Calculated properties

| formula | symmetry | system | theory | remark | ballistic conductance per unit width for a Fermi level shift of -0.2 eV [G₀/nm] | ballistic conductance per unit width for a Fermi level shift of -0.1 eV [G₀/nm] | ballistic conductance per unit width for a Fermi level shift of +0.1 eV [G₀/nm] | ballistic conductance per unit width for a Fermi level shift of +0.2 eV [G₀/nm] |
|---|---|---|---|---|---|---|---|---|
| As1 Nb1 | I4_1md | suspended (112)-oriented film, 1.13 nm in thickness,, 10 atomic planes, asymmetric terminations, Nb-terminated upper surface with an ordered array of 3.2 N adatoms per nm², 300 K, current parallel to [11-1] | r2SCAN meta-GGA | not checked against measurements; magnetic here, unlike the bulk, perhaps spuriously; functionals differ widely on its moments; very sensitive to the Fermi level | 1.69 | 2.07 | 1.49 | 1.83 |